First-principles data

| Crystal | Space group | System | Method | Remark | Result |
|---|---|---|---|---|---|
| Rh6NbHf | P4/mmm, No. 123 | neutral Nb antisite on the Rh site (Nb_Rh) (site 2 of 2), 32 atoms per supercell, pure elements as reference | HSE06 hybrid DFT | doubtful: it includes the strain energy of another functional's geometry | formation energy 0.8 eV |
| Ir3U | Pm-3m, No. 221 | (111)-oriented surface, 11.6 Å thick | PET-MAD-S 1.6 (machine-learned potential) | - | surface energy 2.0 J/m² |
| MoIr7 | Fm-3m | Ag substituting for Ir (next to 12 Ir), 1 in 28 | HSE06 hybrid DFT | doubtful: it includes the strain energy of another functional's geometry | substitution energy 1.6 eV |
| Sr2IrRh3 | R-3m | - | PBEsol+DMFT | - | largest lasting moment of a d shell in the paramagnet 0.130 μB; largest instantaneous moment of a d shell 1.168 μB; mass enhancement of the quasiparticles 1.175 |